First-principles data

| compound | symmetry | system | method | remark | net magnetic moment [μB per atom] | experiment |
|---|---|---|---|---|---|---|
| Ba2Er2O5 | C2/m | +0.75% biaxial strain in the (010) plane | HSE06 | - | 0.67 | - |
| Cu₃Ni | Pm3̄m | keeping the Cu₃Al lattice | r2SCAN | - | 0.00 | - |
| FeRu₂Al | R3̄m | - | LDA | - | 0.00 | - |
| MnAu₂ | Immm | - | PBEsol+SOC | - | 1.33 | MnAu2 (I4/mmm): saturation moment per atom 1.16 μB (in a saturating field, field-induced ferromagnetic state, above 20 kOe) |
| Co4AlInGaGe | Pmm2 | - | r2SCAN | - | 0.30 | - |
| MgScCo4 | F-43m | - | PBEsol | - | 0.74 | - |
| Mn₅Si | R32 | - | optB88-vdW | doubtful: the cell isn't fully relaxed | 0.26 | - |
| GdSnS | P4/nmm | - | optB86b-vdW+U | - | 2.37 | - |